DFT (r2SCAN) gives MgHf$_{2}$C (space group #166) a ρλ along the worst axis of 30.5 ×10⁻¹⁶ Ω m². r²SCAN+rVV10 shifted to the HSE06 gap gives TiP$_{2}$O$_{6}$F$_{2}$ (space group #147) a real part of the refractive index at 589 nm with the electric field perpendicular to c of 1.78 and a c-axis refractive index at 589 nm of 1.68. r²SCAN+rVV10 shifted to the HSE06 gap predicts that Tl$_{2}$ZrBr$_{6}$ (space group #148) has a RI (long-wavelength limit) of 2.15, an ε$_{∞}$ of 4.62, a refractive index at 589 nm of 2.25, a long-wavelength Δn of 0.031, an optical birefringence at 589 nm of 0.036 and an Abbe's number of 15. r²SCAN+rVV10 gives Os-189 Mossbauer data on NbOsTe$_{4}$ (space group #31) a site-averaged isomer shift δ$_{IS}$ referenced to a ¹⁸⁹Ir source of 0.62 mm/s.